DFT results

Calculations on B2 PdIn (+3.6% biaxial strain in the (110) plane, other dimensions held) with GGA-PBEsol yield a density of states N(E) averaged over approximately E_F ± 0.2 eV of 0.394 states/eV per atom, a Fermi velocity averaged over the Fermi surface of 9.103 10⁵ m/s, an energy difference ΔE with respect to the unstrained lattice of 34.50 meV atom⁻¹ and a mean in-plane stress (negative in compression) of 8.514 GPa.
Calculations on C1 Mo3 N3 Nb1 (No. 156) (+2.4% biaxial strain in the (0001) plane, other dimensions held) with AM05 yield a computed band gap of 0.00 eV.
With r²SCAN, we obtain for La3Te2S2 (C2/m) a cell volume per atom of 33.4 A^3/atom.
Calculations on Al5 As3 Se3 (No. 25) with HSE yield a computed band gap of 2.11 eV.